crystal  case  theory  normal stress (at 18% strain) [GPa]  normal stress (at 18.75% strain) [GPa]
Mn replacing Cu at the Σ5 [001](310) symmetrical tilt boundary of fcc Cu  one Mn atom per 0.20 nm² of boundary, pulled along its normal at 0 K with the lateral lattice held, 40-site bicrystal 3.6 Å across at its narrowest with boundaries 12 Å apart, strain counted from the clean bicrystal's length, tension positive  RPBE  14.9  15.1